With r2SCAN, we obtain for InGa2Si (Pmmm) (remark: doubtful: the k-mesh, or the interpolation on it, may be too coarse) a DOS within ~0.2 eV of EF of 0.399 states/eV per atom and an avg. Fermi velocity vF of 9.954 10⁵ m/s.

With SCAN+rVV10, we obtain for W2Ru6AlGa3 (I4mm) a DOS within ~0.4 eV of EF of 0.516 states/eV per atom.

With r2SCAN, we obtain for YZrZnCd (I4/mmm) an atomic volume of 22.1 Å³ per atom.

Calculations on SnGeO4 (Cmmm) (+1.5% biaxial strain in the (001) plane) with B1WC yield a calculated bandgap of 2.44 eV.